## baddeleyite (O<sub>2</sub>Zr), Ta<sub>Zr</sub>-N<sub>O</sub> associate, charge -1, spin 1/2, on the O site with 4 Zr at a mean 2.21 Å, about C1 symmetry, nucleus: Zr with 7 O at 2.05 to 2.29 Å, 3.48 Å from the atom with the most spin
r2SCAN on HSE06 geometries results
remark: not checked against measurements
⁹¹Zr nuclear quadrupole coupling constant (NQCC): -20.6 MHz

## zircon (O<sub>4</sub>SiZr), La<sub>Zr</sub>-F<sub>O</sub> associate, charge -1, spin 1/2, about Cs symmetry, nucleus: Zr with 7 O at 2.14 to 2.35 Å and 1 F at 2.38 Å, with the most spin
DFT-HSE06 results
remark: not checked against measurements; this charge is never the stable one
⁹¹Zr nuclear quadrupole coupling constant (NQCC): -48.8 MHz
nuclear quadrupole coupling asymmetry η: 0.66

## HfO<sub>4</sub>Zr [Pc], W<sub>Hf</sub>-La<sub>Zr</sub> associate, polar orthorhombic phase, Hf and Zr in alternate (001) planes, charge -3, spin 1, about C1 symmetry, nucleus: Zr with 7 O at 2.06 to 2.22 Å, 3.46 Å from the atom with the most spin
DFT-HSE06 results
remark: not checked against measurements
⁹¹Zr nuclear quadrupole coupling constant (NQCC): 24.4 MHz
nuclear quadrupole coupling asymmetry η: 0.63

## α-Al<sub>2</sub>O<sub>3</sub> [R-3c], Zr<sub>Al</sub>-Cl<sub>O</sub> associate, charge +1, spin 1/2, about C1 symmetry, nucleus: Zr with 5 O at 2.01 to 2.27 Å and 1 Cl at 2.39 Å, part of the defect and with the most spin
PBEsol on HSE06 geometries results
remark: not checked against measurements
⁹¹Zr nuclear quadrupole coupling constant (NQCC): -72.2 MHz

## baddeleyite-type HfO<sub>2</sub>, Zr<sub>Hf</sub>-C<sub>O</sub> associate, charge +1, spin 1/2, on the O site with 3 Hf at a mean 2.08 Å, about C1 symmetry, nucleus: Zr with 6 O at 2.08 to 2.22 Å and 1 C at 2.14 Å, part of the defect, 2.14 Å from the atom with the most spin
DD-PBE0 on HSE06 geometries results
⁹¹Zr nuclear quadrupole coupling constant (NQCC): 55.4 MHz
N↑ − N↓ in the atom's Voronoi cell: 0.027 electrons

## α-quartz SiO2 [P3221], Ge on Si's site next to Zr on Si's site, charge -1, spin 1/2, about C1 symmetry, nucleus: Zr with 5 O at 1.92 to 2.57 Å, part of the defect, 3.15 Å from the atom with the most spin
DFT-HSE06 results
remark: a lower, rearranged state exists
⁹¹Zr nuclear quadrupole coupling constant (NQCC): 70.9 MHz
nuclear quadrupole coupling asymmetry η: 0.33
N↑ − N↓ in the atom's Voronoi cell: 0.002 electrons
local s-channel spin population (PAW-sphere projection): 0.001 electrons
N<sub>d</sub>↑ − N<sub>d</sub>↓ in the atom's PAW sphere: 0.001 electrons

## cubic O<sub>3</sub>Y<sub>2</sub>, Zr<sub>Y</sub>-F<sub>O</sub> associate, charge -1, spin 1/2, on the Y site with 6 O at a mean 2.28 Å, about C1 symmetry, nucleus: Zr with 5 O at 2.07 to 2.44 Å, part of the defect, 3.94 Å from the atom with the most spin
DFT-HSE06 results
remark: not checked against measurements
⁹¹Zr nuclear quadrupole coupling constant (NQCC): -75.3 MHz
nuclear quadrupole coupling asymmetry η: 0.41